{"formula": "gaseous GeCl2", "case": "name: germanium dichloride", "xc": "binary-encounter-Bethe (BEB) theory on Hartree-Fock orbitals with an ωB97M-V threshold", "maximum total electron-impact ionization cross section [Å²]": 9.59}
{"formula": "gaseous MoO2(NMe2)", "case": "name: (dimethylamido)dioxomolybdenum", "xc": "binary-encounter-Bethe (BEB) theory on Hartree-Fock orbitals with an ωB97M-V threshold", "remark": "not checked against measurements; Hartree-Fock's electronic state may differ from DFT's", "maximum total electron-impact ionization cross section [Å²]": 13.6, "electron energy at which the ionization cross section peaks [eV]": 86}
{"formula": "gaseous Hf(MeCp)(NMe2)", "case": "name: (dimethylamido)(methylcyclopentadienyl)hafnium", "xc": "binary-encounter-Bethe (BEB) theory on Hartree-Fock orbitals with an ωB97M-V threshold", "remark": "not checked against measurements; Hartree-Fock's electronic state may differ from DFT's; a ground state's spin is unsure; spin-contaminated", "maximum total electron-impact ionization cross section [Å²]": 27.1, "electron energy at which the ionization cross section peaks [eV]": 69}
{"formula": "gaseous Hf(SiH3)4", "case": "name: tetrakis(silyl)hafnium", "xc": "binary-encounter-Bethe (BEB) theory on Hartree-Fock orbitals with an ωB97M-V threshold", "remark": "not checked against measurements; Hartree-Fock's electronic state may differ from DFT's", "maximum total electron-impact ionization cross section [Å²]": 23.4, "electron energy at which the ionization cross section peaks [eV]": 58}
{"formula": "gaseous BMe(NMe2)", "case": "name: (dimethylamido)(methyl)boron", "xc": "binary-encounter-Bethe (BEB) theory on Hartree-Fock orbitals with an ωB97M-V threshold", "remark": "not checked against measurements", "maximum total electron-impact ionization cross section [Å²]": 12.7, "electron energy at which the ionization cross section peaks [eV]": 74}
{"formula": "gaseous SiH2(SMe)", "case": "name: dihydrido(methanethiolato)silicon", "xc": "binary-encounter-Bethe (BEB) theory on Hartree-Fock orbitals with an ωB97M-V threshold", "remark": "not checked against measurements", "maximum total electron-impact ionization cross section [Å²]": 10.8, "electron energy at which the ionization cross section peaks [eV]": 62}
{"formula": "gaseous ZrCl2(OH)2", "case": "name: dichlorodihydroxozirconium", "xc": "binary-encounter-Bethe (BEB) theory on Hartree-Fock orbitals with an ωB97M-V threshold", "remark": "not checked against measurements; Hartree-Fock's electronic state may differ from DFT's", "maximum total electron-impact ionization cross section [Å²]": 13.1, "electron energy at which the ionization cross section peaks [eV]": 80}
{"formula": "gaseous GeCl2(PH3)", "case": "name: dichloro(phosphine)germanium", "xc": "binary-encounter-Bethe (BEB) theory on Hartree-Fock orbitals with an ωB97M-V threshold", "remark": "not checked against measurements", "maximum total electron-impact ionization cross section [Å²]": 14.6, "electron energy at which the ionization cross section peaks [eV]": 64}
{"formula": "gaseous Sn(dmamp)", "case": "name: (1-dimethylamino-2-methyl-2-propoxo)tin", "xc": "binary-encounter-Bethe (BEB) theory on Hartree-Fock orbitals with an ωB97M-V threshold", "remark": "not checked against measurements", "maximum total electron-impact ionization cross section [Å²]": 23.2, "electron energy at which the ionization cross section peaks [eV]": 72}
{"formula": "gaseous AlCl2(StBu)", "case": "name: (tert-butanethiolato)dichloroaluminium", "xc": "binary-encounter-Bethe (BEB) theory on Hartree-Fock orbitals with an ωB97M-V threshold", "remark": "not checked against measurements", "maximum total electron-impact ionization cross section [Å²]": 22.1, "electron energy at which the ionization cross section peaks [eV]": 70}
{"formula": "gaseous NCl", "case": "name: nitrogen monochloride", "xc": "binary-encounter-Bethe (BEB) theory on Hartree-Fock orbitals with an ωB97M-V threshold", "remark": "not checked against measurements", "maximum total electron-impact ionization cross section [Å²]": 4.55, "electron energy at which the ionization cross section peaks [eV]": 79}
{"formula": "gaseous Zn(OH)(dmap)", "case": "name: (1-dimethylamino-2-propoxo)(hydroxo)zinc", "xc": "binary-encounter-Bethe (BEB) theory on Hartree-Fock orbitals with an ωB97M-V threshold", "remark": "not checked against measurements", "maximum total electron-impact ionization cross section [Å²]": 20.2, "electron energy at which the ionization cross section peaks [eV]": 87}